Calculated properties

| Formula | Space group | System | Functional | Result |
|---|---|---|---|---|
| cubic Ni2BeAl | No. 225 | (110) surface plane | the study of adsorption in HSE06+D4 (starting from r²SCAN's structures) | COOH adsorption energy (HSE06+D4) -1.82 eV; HCOO adsorption energy (HSE06+D4) -2.20 eV; HSE06+D4 adsorption energy difference (COOH minus HCOO) 0.38 eV |
| rhombohedral CuGeAsTe | No. 160 | (0001) surface plane | the study of adsorption in HSE06+D4 (starting from r²SCAN+rVV10's structures) | COOH adsorption energy (HSE06+D4) -0.61 eV |
| hexagonal Ni8Sn4AsTe7 | No. 186 | (0001) surface plane | the study of adsorption in HSE06+D4 (starting from r²SCAN's structures) | COOH adsorption energy (HSE06+D4) -0.94 eV; HCOO adsorption energy (HSE06+D4) -1.02 eV; HSE06+D4 adsorption energy difference (COOH minus HCOO) 0.08 eV |
| cubic BiAuTe | No. 198 | (100) surface plane | the study of adsorption in HSE06+D4 (starting from r²SCAN's structures) | COOH adsorption energy (HSE06+D4) -0.39 eV; HCOO adsorption energy (HSE06+D4) -1.05 eV; HSE06+D4 adsorption energy difference (COOH minus HCOO) 0.65 eV |